Simulation summary

Al5InSe5S [Cm] by HSE06+D3(BJ) -> calculated band gap 1.92 eV